First-principles data

[HSE06 on r2SCAN geometries] amorphous In-Ga-Zn-O (In:Ga:Zn = 10:1:1), O atom (bonded to 3 In; to 3 In and 1 Zn without the defect; 3.22 Å from the defect) at an O vacancy with one H 2.6 Å away (charge -1; as H on metal; the missing O was bonded to 3 In; the metals nearest to the vacant site are In at 1.9 Å, In at 2.2 Å, In at 2.3 Å, In at 2.9 Å and Zn at 3.2 Å) (remark: such values missed their lab check; a learned potential made the glass; it may ionize in a larger cell; metals trap two of the electrons, and in HSE06 such forms are almost never as stable as charge +1): C_Q(¹⁷O) = 3.01 MHz
[DFT (r2SCAN)] zinc-blende Si0.5Ge0.5 (space group No. 216), oxygen–fluorine complex (O(i)–F(i)), an ordered alloy, charge +1, Cs symmetry, local vibrational mode: the 5th highest of 5, in a phonon gap: kinetic energy fraction of the mode localized on a Ge neighbor at 2.12 Å from the defect F = 0.02, angle of the mode eigenvector to a ⟨100⟩ axis at the defect's oxygen atom = 27 °
[r2SCAN+rVV10] NH2/H-terminated GaN(10-10) (one NH2 on each surface Ga, one H on each surface N), band of the bend of NH bonded to three Ga (the higher in wavenumber of 2 such; one mode per cell) at the reacting site before the step N-H* + HfCl4 → N-HfCl3* + HCl, 1.0 nm² per periodic cell (remark: not checked against measurements): out-of-plane IR intensity per cell = 0.0 km/mol
[r2SCAN+rVV10] a single Ti adatom at a close-packed step of Ir(100) (remark: this method missed its lab check on barriers): upper-terrace diffusion barrier (hopping) = 0.972 eV, Ea for hopping along the step foot = 0.793 eV, E_hop for descent over the step (from the upper edge) = 1.585 eV, excess energy of the hop-down transition state over the terrace-hop transition state = 0.832 eV, step-edge exchange barrier for downward transport, referenced to the adatom at the upper edge = 1.412 eV, Ehrlich–Schwoebel barrier for exchange (step-descent saddle energy minus terrace saddle energy) = 0.659 eV
[DFT (r2SCAN)] amorphous InGaZnO4 (cooled at 270 K/ps), H atom (neighbours Zn at 1.72 Å (which has 3 O), Zn at 1.73 Å (3 O); nearest O at 2.54 and 2.77 Å) at an O vacancy holding one H (charge 0; as H on metal; the missing O was bonded to 1 In, 1 Ga and 2 Zn; nearest metals Ga at 1.8 Å, Zn at 1.9 Å, Zn at 2.2 Å, In at 2.4 Å and Zn at 3.4 Å) (remark: a learned potential made the glass; it may ionize in a larger cell; this form is never the stable one in HSE06): spin-up minus spin-down s-electron count in the atomic PAW sphere = 0.027 electrons
[ωB97X-D3(BJ)] reactant complex of the gas-phase ligand exchange MoHCp(CO)3 + Al(CH3)3 → MoH(CH3)(CO)3 + Al(CH3)2Cp, in the singlet electronic state: Al–C distance (bond formed in the reaction) = 3.45 Å, Mayer bond index of the Al-C bond that the reaction creates = 0.00
[DD-PBE0] F_O in amorphous In-Ga oxide (In:Ga = 3:1), O site originally coordinated by two Ga at 1.84 and 1.88 Å and one In at 2.18 Å (remark: a learned potential made the glass; not checked against measurements; one site in one model): Fermi level, counted upwards from the conduction band minimum, at which the ion takes two electrons and parts into a neutral O vacancy and a distant ion (charge +1) = 0.54 eV
[DD-PBE0] F on O's site in amorphous Ga-Zn oxide (Ga:Zn = 1:1), at an O site originally bonded to Ga at 1.84 Å, Ga at 1.89 Å, Zn at 1.91 Å, Fermi level at the conduction band minimum, against ½F2 and ½O2 (remark: a learned potential made the glass; not checked against measurements; one site in one model; includes a lasting rearrangement of the glass): charged-state formation energy (q = +1) = 0.37 eV
[DFT (r2SCAN)] amorphous In-Ga oxide (In:Ga = 1:2), O atom (bonded to 1 In and 2 Ga; 2.66 Å from the defect) at an O vacancy holding two H (charge 0; as two H on metals; the missing O was bonded to 2 In and 1 Ga; nearest metals Ga at 1.9 Å, Ga at 2.7 Å, In at 2.9 Å, Ga at 3.2 Å and In at 3.3 Å) (remark: such values missed their lab check; a learned potential made the glass): C_Q(¹⁷O) = 5.19 MHz, η (EFG) = 0.22
[PBEsol (partly with r2SCAN force constants) + T-matrix and Boltzmann transport] zinc-blende ZnSe, selenium-site fluorine, charge state +1, off-center F, free-carrier scattering neglected, defect concentration 1×10²⁰ cm⁻³, 300 K, RTA (remark: the same calculation in r2SCAN missed its lab check on dopants that give free carriers; the defect's scattering is probably a little low; rough, as a distortion around the defect is nearly unstable): frequency below which phonons contribute 50% of κL = 1.1 THz, phonon mean free path at 50% cumulative thermal conductivity = 51 nm
[RPBE on r2SCAN+rVV10 geometries] Pt(111)/w-AlN(0001)/Pt(111) capacitor in short circuit, 8 cation planes thick, fcc Pt strained to fit the film, abrupt single-domain model, with 1/3 N removed for each outermost cation at its top interface, polarized toward the top interface (remark: not checked against measurements; an electrode reconstructed; an electrode reconstructed in the reference capacitor; includes any change in the interface's reconstruction): energy change from the stoichiometric interface (relative to N2 at 0 K, uncorrected) = 2.29 eV per N removed
[DFT-PBEsol] bare Ru(0001), band of the rock of CH3 bonded to N (mixed with the antisymmetric deformation of CH3 bonded to N; the highest in wavenumber of 4 such; 5 modes per cell) at the reacting site after the step Ta(NMe2)5 → Ta(NMe2)4* + NMe2*, 1.0 nm² cell (remark: such values missed their lab check in r2SCAN+rVV10; another conformer than in r2SCAN+rVV10; the product may have lower forms): intensity-weighted average harmonic wavenumber = 1203 cm^-1
[r2SCAN on r2SCAN+rVV10 geometries] α-cristobalite SiO2(101) with 4.9 single silanols per nm², adsorbed product of the step O-Ta(NMe2)4* + O3 → O-Ta(NMe2)3(NMeCH2-OOOH)* (earlier: Ta(NMe2)5 binds at O-H and loses NMe2 as HNMe2), coverage 0.61 per nm² (remark: the product may have lower forms): vacuum-level shift upon adsorption (vs. the adsorbate-free surface) = -0.73 eV
[r2SCAN on HSE06 geometries] monoclinic hafnium dioxide (space group No. 14), tin–sulfur complex (Sn(Hf)–S(O)), charge +1, spin 1/2, on the O site with 3 Hf at a mean 2.08 Å, about C1 symmetry, nucleus: Hf with 7 O at 2.05 to 2.31 Å and 1 S at 2.88 Å, 2.88 Å from the atom with the most spin (remark: this charge is never the stable one): Voronoi atomic spin population ρ = -0.007 electrons
[PBEsol on HSE06 geometries] baddeleyite (zirconium oxide), niobium–chlorine complex (Nb(Zr)–Cl(O)), charge -1, spin 1/2, on the O site with 3 Zr at a mean 2.09 Å, about C1 symmetry, nucleus: Zr with 7 O at 2.06 to 2.30 Å, 3.4 Å from the atom with the most spin (remark: not checked against measurements; the sign means little, as η is near 1): e²qQ/h (⁹¹Zr) = -22.4 MHz
[rev-vdW-DF2] Pt(111) (clean surface), ordered monolayer of the alcohol C12H26O (R-OH → RO* + ½ H2, R = dodecyl), packing density 4.28 molecules/nm², 2 per supercell (remark: not checked against measurements): average reaction energy per adsorbate (uncoated surface and gas as reference, negative = favourable) = -0.54 eV, area-normalised energy of reaction between the uncoated substrate and the vapour (negative when exothermic) = -2.3 eV/nm², substrate workfunction (WF) before SAM deposition = 5.99 eV
[RPBE on r2SCAN+rVV10 geometries] metal-ferroelectric-metal stack of (111)-oriented Pca2_1 Hf0.5Zr0.5O2 and Ir(111) electrodes at zero bias, 6 cation planes thick, ordered alloy, fcc Ir strained to fit the film, abrupt single-domain model, polarization counted from cubic fluorite, with 1/2 O removed and 1/2 N added for each outermost cation at its top interface, polarized away from the top interface (remark: not checked against measurements): ΔΦBn (top interface, vs. stoichiometric interface) = -0.14 eV
[hybrid DFT (HSE06)] CaF2 (space group Fm-3m), interstitial Ni, in the lowest form on its migration path (remark: a rival form or path lies close; not checked against measurements): relaxation volume in charge state +2 with the Fermi level at the valence band maximum = 21.0 Å^3, relaxation volume of the defect with charge +2, electron chemical potential at the CBM = 45.4 Å^3
[DD-RSH-CAM] ordered Ge0.25Si0.75 (space group No. 115), silicon-site arsenic, ordered alloy, host site 2g (neighbors: 2 × Si, 2 × Ge, ⟨d⟩ = 2.38 Å) (remark: a less sure level; may be too deep; this method missed its lab check): (0/+) thermodynamic transition level below the conduction band edge = 0.13 eV
[DFT (r2SCAN)] amorphous In-Ga oxide (In:Ga = 1:5), Ga atom (bonded to 5 O; 2.76 Å from the defect) at an O vacancy (charge 0; the missing O was bonded to 3 Ga; nearest metals Ga at 1.4 Å, Ga at 1.6 Å, Ga at 2.8 Å, Ga at 3.2 Å and Ga at 3.4 Å) (remark: such values missed their lab check; a learned potential made the glass): ⁷¹Ga NMR quadrupolar coupling parameter C_Q = 20.3 MHz, η (EFG) = 0.65
[r2SCAN ΔSCF] amorphous In-Ga-Zn-O (In:Ga:Zn = 3:1:2), In atom (neighbours O at 2.08, 2.13, 2.21, 2.30 and 2.30 Å; H at 2.09 Å; nearest metal Zn at 3.16 Å; 2.07 Å from the defect) at an O vacancy holding two H (charge 0; as two H on metals; the missing O was bonded to 4 In; nearest metals In at 2.1 Å, In at 2.2 Å, In at 2.5 Å, In at 2.5 Å and Ga at 3.6 Å) (remark: not checked against measurements; a learned potential made the glass): XPS chemical shift ΔEb of the In 3d level relative to its mean in the defect-free film = 0.42 eV
[r2SCAN + T-matrix and Boltzmann transport] wurtzite zinc(II) oxide (space group No. 186), zinc-site cobalt, within the relaxation time approximation at 300 K, 1 × 10^20 defects per cm^3, each with charge +1 and 4 unpaired electrons, no scattering by free carriers (remark: this method missed its lab check on dopants that give free carriers; the defect's scattering is probably a little low; leaves out scattering by the defect's spin or reorientation; the change in the bonds probably reaches beyond the atoms calculated): frequency below which phonons contribute 50% of κL = 2.2 THz, phonon mean free path at 50% cumulative thermal conductivity = 120 nm
[r2SCAN+rVV10] single Ni atom adsorbed on V(110) (remark: this method missed its lab check on metal adatoms; the slab's magnetism may be an artefact): energy change on adsorbing an isolated atom on the surface (negative if bound) = -4.616 eV
[DFT-PBEsol] 1 ML Ge/Si(001)-2×1, otherwise clean, band of the antisymmetric Si-H stretch of SiH2 bonded to two Ge (one mode per cell) at the reacting site before the step SiH2* → SiH* + H* (bridging neighbouring atoms of two dimers in one row (Ge and Ge)), 2.4 nm² per periodic cell: harm. freq. = 2095 cm^-1